Calculated properties

alpha-cristobalite SiO2 (101) surface carrying 4.9 × 10¹⁴ single silanols/cm², band of the Zr-O stretch of OH bonded to Hf and Zr (mixed with the Hf-O stretch of O bonded to Hf and Zr; one mode per cell) at the reacting site after the step Zr-O-H* + Hf(NMe2)4 → Zr-O-Hf(NMe2)3* + HNMe2 (earlier: ZrCl4 binds at O-H and loses Cl as HCl, then H2O replaces the grafted group's Cl with OH, releasing HCl (three times)), 1.6 nm² supercell; r2SCAN+rVV10 (remark: such values missed their lab check in r2SCAN+rVV10; the product may have lower forms; less sure, as it couples to atoms that were held); harmonic wavenumber 534 cm-1; harmonic wavenumber with D in place of H 540 cm-1
non-crystalline Al2O3 layer over a non-crystalline InGaZn4O7 underlayer, In atom (bonded to 5 O at 2.06 to 2.19 Å; 2.3 Å from the defect's centre; 2.1 Å into the amorphous InGaZn4O7 from the interface) at an O vacancy (charge 0; 1.4 Å into the amorphous InGaZn4O7 from the interface) in a stack; PBEsol ΔSCF on HSE06 geometries (remark: atoms' shifts narrowly missed their lab check; one small model of the interface); core-level In 3d binding-energy shift (relative to the same atom without the defect) 0.10 eV; initial-state part of the In 3d shift (relative to the same atom without the defect) 0.26 eV; final-state (screening) part of the In 3d shift (relative to the same atom without the defect) -0.16 eV
loss of C2H5 from adsorbed Al(C2H5)3, giving Al(C2H5)2* and C2H5*, on Al-terminated RuAl(100) already carrying 1.9 PF3 per nm², 1.07 nm² surface supercell; r2SCAN+rVV10//rev-vdW-DF2 (remark: the same calculation in rev-vdW-DF2 missed its lab check on clean surfaces' barriers; no saddle, and the path may rise further); energy of the proposed path's top relative to the gas-phase reactant -1.44 eV
hexagonal Hf in P6_3/mmc, #194, Sb in solid solution; DFT (r2SCAN) (remark: this method missed its lab check on differences between solutes); equilibrium activation energy of diffusion by vacancies, from its most stable site 3.24 eV
lone Ti atom adsorbed on Cu(100) with both in-plane lattice constants expanded by 1.5%; r2SCAN+rVV10 (remark: not checked against measurements); hopping diffusion barrier in the easiest direction 0.396 eV; barrier for exchange with a surface atom 0.697 eV
inward diffusion of N at the Si/Ti-terminated TiSi(210) surface, axes b < c < a, the most weakly bound atom of an adsorbed layer of 10.3 N atoms/nm² (10 per cell), with the others left on the surface, from its most stable site on the surface to that up to 2.15 Å deep; RPBE on rescaled rev-vdW-DF2 geometries (remark: not checked against measurements; the layer reconstructs the surface, and other reconstructions may be lower; metastable, as a structure with one of the layer's atoms under the surface lies lower; not the effective barrier, as the route passes a lower minimum that would trap the atom); energy of the saddle point relative to the starting site (without zero-point energy) 1.71 eV
antiparallel bilayer of GaSe-type AlS with its upper layer shifted 1/6 of the cell's long diagonal from AbbA AccA stacking, sites lettered from the bottom, anions in capitals, AbbA BaaB is at 1/3; r2SCAN+rVV10 (remark: not checked against measurements); energy relative to AbbA BaaB stacking 34.50 meV per unit cell; interlayer spacing between the facing atomic planes 3.578 Å
one Se atom on free-standing monolayer h-BN with a four-atom hole (one N and its three neighbours), where it lands; r2SCAN+rVV10 (remark: bonds of the sheet break open); size of the largest atomic moment that opposes the main one (in its PAW sphere) 0.54 μB; size of the largest atomic moment (in its PAW sphere) 0.55 μB